Crystal & Space group & Case & Functional & Remark & Result \\
\hline
PbI$_2$ & - & two-dimensional crystal, -1% in-plane biaxial strain & GGA-PBEsol & - & lowest optical phonon at the zone centre (negative if imaginary) 65.21 cm⁻¹ \\
Na$_3$Sb & Pmm2, No. 25 & +0.8% [010] uniaxial strain & SevenNet-l3i5 (machine-learned potential) & - & energy relative to the unstrained cell 0.178 meV/atom; uniaxial stress, positive in tension 0.257 GPa \\
Ge$_3$Si$_3$N$_8$ & Cc, No. 9 & at a pressure of 5 GPa & r²SCAN & - & longest distance from Si to its first shell of neighbours 1.752 Å; change in volume -2.262 % \\
rock-salt InSb & - & +0.5% [111] uniaxial strain & GGA-PBEsol & - & energy relative to the unstrained cell -0.032 meV/atom; uniaxial stress, positive in tension 0.011 GPa \\
V$_2$WMoS$_8$ & Pmm2, No. 25 & (010) biaxial strain, ε = -1.6% & PBE+D3(BJ) & - & longest distance from V to its first shell of neighbours 2.351 Å \\
CrFeCoCd & F-43m & - & GGA-PBEsol & - & density 8.504 g/cm³; mean distance to the nearest neighbour 2.606 Å; lattice constant a 6.019 Å; mean distance from the Cd site to its 8 nearest neighbours 2.606 Å \\
Zn$_2$SnGeO$_6$ & R3, No. 146 & - & rigid-ion Morse (force field) & without LO-TO splitting & top optical phonon 842 cm-1 \\
Fe$_2$CoCu & Pmmm, No. 47 & - & PET-OMat-S (machine-learned potential) & without LO-TO splitting & top optical phonon 279 cm-1 \\
TaNbW2 & C2/m & - & GGA-PBEsol & - & calculated band gap 0.0 eV \\
InAlSb$_2$ & Pmc2$_1$, No. 26 & - & HSE06@PBE & - & calculated smallest direct gap 1.173 eV \\
Ti2W2CoCu3 & I4mm & - & MACE-MPA-0 (machine-learned potential) & - & energy of formation 0.1 eV/atom \\
Al2SeS & - & sheet & HSEsol & - & electron affinity 3.8 eV \\
ZnPb$_3$O$_4$ & P4mm, No. 99 & -0.5% [100] uniaxial strain & PBE+D3(BJ) & without LO-TO splitting & top optical phonon 483 cm-1 \\
ScCu$_3$Se$_3$ & R$\bar{3}$, No. 148 & at a pressure of 10 GPa & mBJ & - & hole mass (harmonic mean over directions) 0.385 m_e \\
MgCd$_2$Te$_3$ & P3m1, No. 156 & uniaxial strain ∥ [11$\bar{2}$0]: +2.4%, transverse dimensions constant & GLLB-SC & - & calculated band gap 1.8 eV \\
RuFe$_2$Pt & P4/mmm, No. 123 & - & DFT-LDA & - & calculated band gap 0.0 eV \\
Na$_2$NiF$_6$ & Fm$\bar{3}$m, No. 225 & - & CHGNet 0.3.0 (machine-learned potential) & - & longitudinal speed of sound in a polycrystal 4.085 km/s; transverse speed of sound in a polycrystal 1.993 km/s; elastic Debye temperature 288.4 K \\
Pt$_2$GePb & Pmn2$_1$, No. 31 & - & r2SCAN+rVV10 & - & calculated band gap 0.0 eV \\
PbHgSe$_2$ & - & two-dimensional crystal & PBEsol+D3 & - & mean electron mass 0.12 m_e \\
LiAgH2 & R-3m & - & PET-MAD-S 1.6 (machine-learned potential) & - & volume 9 Å³/atom \\
AuCrO$_2$ & C2/m, No. 12 & - & GGA-PBEsol & - & energy of formation -1.3 eV/atom \\
PtFe$_3$ & P4/mmm, No. 123 & - & revPBE & doubtful & mean Fermi velocity 2.715 10⁵ m/s \\
InGaN$_2$ & P3m1, No. 156 & at a pressure of 2 GPa & PET-MAD-S 1.6 (machine-learned potential) & - & lowest optical phonon at the zone centre (negative if imaginary) 110.4 cm⁻¹ \\
Heusler LuCu$_2$In & Fm$\bar{3}$m, No. 225 & strained +1.5% in shear between [110] and [001] & PET-MAD-S 1.6 (machine-learned potential) & - & energy relative to the unstrained cell 0.693 meV/atom; shear stress 0.877 GPa \\
Ga$_4$Al$_4$P$_3$As$_5$ & Pm, No. 6 & +1.6% [010] uniaxial strain & PET-OMat-S (machine-learned potential) & - & energy relative to the unstrained cell 1.861 meV/atom; uniaxial stress, positive in tension 1.657 GPa \\
GeMoS$_3$ & P2$_1$/m, No. 11 & - & GGA-PBEsol & - & mean distance from the Ge site to its 6 nearest neighbours 2.591 Å \\
Hg$_2$STe & P3m1, No. 156 & - & PET-OMat-S (machine-learned potential) & - & lowest optical phonon at the zone centre (negative if imaginary) 18.35 cm⁻¹ \\
Ta2S5 & I4/mmm & - & PET-MAD-S 1.6 (machine-learned potential) & - & shear modulus (Hill average) 22.76 GPa; Young's modulus (Hill average) 60.94 GPa; energy relative to the C2/m structure 202.0 meV/atom; Poisson's ratio (Hill average) 0.339; longitudinal speed of sound in a polycrystal 5.050 km/s; transverse speed of sound in a polycrystal 2.491 km/s \\
Li$_2$Zn$_2$GaSb & R3m, No. 160 & - & DFT-LDA & - & calculated band gap 0.0 eV \\
löllingite-type RuAs$_2$ & - & - & PET-MAD-S 1.6+D3(BJ) (machine-learned potential) & - & shear modulus (Hill average) 118.3 GPa; Young's modulus (Hill average) 279.9 GPa; Poisson's ratio (Hill average) 0.183; longitudinal speed of sound in a polycrystal 6.047 km/s; transverse speed of sound in a polycrystal 3.765 km/s; elastic Debye temperature 483.8 K \\
In$_2$SeS & P$\bar{6}$m2, No. 187 & - & PET-OMAD-S+D3(BJ) (machine-learned potential) & - & bulk modulus 38 GPa \\
MgLiSn & F$\bar{4}$3m, No. 216 & uniaxial strain ∥ [111]: +3%, transverse dimensions constant & SCAN & - & density of states within about 0.2 eV of the Fermi level 0.422 states/eV per atom; mean Fermi velocity 8.637 10⁵ m/s; energy relative to the unstrained cell 3.335 meV/atom; uniaxial stress, positive in tension 1.629 GPa \\